Computed values

| Crystal | Space group | System | Theory | Remark | Result |
|---|---|---|---|---|---|
| Ta3Nb2VN6 | P321 | - | DFT (r2SCAN) | - | density of states within about 0.4 eV of the Fermi energy 0.148 states/eV per atom |
| TaN | P-6m2 | neutral N vacancy, 36-atom simulation cell, -2.4% equibiaxial strain parallel to (0001) | DFT (PBE) | - | density of states within about 0.4 eV of the Fermi energy 0.157 states/eV per atom |
| TaNbPdS6 | - | isolated sheet | DFT (PBE) | - | density of states within about 0.4 eV of the Fermi energy 0.156 states/eV per atom; alloy formation energy referenced to the corresponding Ta2PdS6 and Nb2PdS6 sheets -0.016 meV atom⁻¹ |
| TaNbCN | Pmm2 | neutral C vacancy (next to 2 Nb and 4 Ta), supercell size: 32 atoms | DFT (PBE) | - | density of states within about 0.4 eV of the Fermi energy 0.466 states/eV per atom |
| VMoN2 | P-3m1 | - | DFT (r2SCAN) | - | density of states within about 0.4 eV of the Fermi energy 0.440 states/eV per atom |
| bcc Fe | Im-3m | Nb substituting for Fe, 1 in 32 | LAK | - | density of states within about 0.4 eV of the Fermi energy 0.570 states/eV per atom; degree of spin polarisation around EF -55.05 %; total magnetization of the cell 77.99 Bohr magnetons; maximum site-projected spin moment 2.711 Bohr magnetons |
| PdTa2S3Se3 | - | P substituting for Se (site 1 of 3) in a sheet, 1 in 9 | DFT (PBE) | - | density of states within about 0.4 eV of the Fermi energy 0.192 states/eV per atom |
| Li8Au4Ga2AsP | Pm | - | DFT (PBEsol) | - | density of states within about 0.4 eV of the Fermi energy 0.229 states/eV per atom; enthalpy of mixing ΔH_mix from the R3m end members Li4Au2GaAs and Li4Au2GaP 0.565 meV atom⁻¹ |
| CuAlSnO4 | Imma | - | DFT (PBEsol) | doubtful | density of states within about 0.4 eV of the Fermi energy 0.258 states/eV per atom; degree of spin polarisation around EF -28.36 % |
| Ta2NbWAl12 | Pmmm | Ge incorporated on the Al sublattice (site 1 of 6), 1-in-24 replacement | r²SCAN+SOC | - | density of states within about 0.4 eV of the Fermi energy 0.205 states/eV per atom |
| NbMoS3Se | - | isolated sheet | DFT (r2SCAN) | - | density of states within about 0.4 eV of the Fermi energy 0.420 states/eV per atom |
| Cu2Zn | I4/mmm | neutral N in an interstitial position, supercell size: 27 atoms | DFT (PBEsol) | - | density of states within about 0.4 eV of the Fermi energy 0.277 states/eV per atom |